DFT results

Compound & Space group & Theory & Result \\
\hline
In4S9Sb2 & P-3c1 & DFT-r2SCAN & C11 112 GPa; C12 64.8 GPa; C13 56.5 GPa; C33 108 GPa; C44 24.8 GPa; C14 -0.6 GPa \\
LaMg2Si2 & P4/mmm & DFT-r2SCAN & shear modulus of elasticity 53.7 GPa; modulus of elasticity in tension 128 GPa; Poisson's ratio 0.19; theoretical density 3.73 g/cc; bulk modulus −V(∂P/∂V) 69.4 GPa; A_U 0.18 \\
NbPtRhV & Pmmm & DFT-r2SCAN & mean Bader effective charge Q_B of Nb 1.19 e; mean Bader effective charge Q_B of V 1.03 e; mean Bader effective charge Q_B of Rh -0.83 e; mean Bader effective charge Q_B of Pt -1.39 e \\
In3MgTe8Y3 & R-3m & r²SCAN+rVV10 & DOS(E_F) (with SOC) 0.44 per eV per atom \\
Hg & R-3m & DFT-r2SCAN & lightness (L*) 73; a* coordinate in CIELAB color space -7; colour coordinate b* -18; C*_ab 19 \\
C15b Laves phase CaMgNi4 & - & DFT-r2SCAN & density of states at the Fermi energy 0.71 per eV per atom \\
Mo3Pt2Rh2 & P-1 & DFT-r2SCAN & mean Bader effective charge Q_B of Mo 0.78 e; mean Bader effective charge Q_B of Rh -0.37 e; mean Bader effective charge Q_B of Pt -0.80 e \\
Mg2Pd9Rh & P4/mmm & DFT-r2SCAN & V/N 15.0 A^3/atom \\
AgCl6CsNp & Imma & r²SCAN+U & VBM offset between the two spin channels 0.08 eV; opposite-spin conduction band edge above the CBM 0.80 eV \\
Br6KPuSc & P-31c & r²SCAN+rVV10 & conduction-band effective mass 12.00 m0 \\
CsMnSe3Zr & Cmcm & r²SCAN+rVV10 & E_f -1.42 eV per atom \\
BiTiV & I4/mmm & r²SCAN+rVV10 & DOS(E_F) (with SOC) 0.81 per eV per atom \\
CoF6LiPd & P42nm & DFT-HSE06 & largest magnitude of the magnetisation integrated over one Co-centred atomic sphere 2.62 μB; largest magnitude of the magnetisation integrated over one Pd-centred atomic sphere 0.65 μB \\
CoIMgO6 & P312 & DFT-r2SCAN & conduction-band effective mass 1.90 m0 \\
Ce3GeNa3S8 & R-3m & r²SCAN+rVV10 & E_f -1.66 eV per atom \\
Hf3InPd4 & P4/mmm & DFT-r2SCAN & C11 220 GPa; C12 106 GPa; C13 136 GPa; C33 159 GPa; C44 44.8 GPa; C66 13.7 GPa \\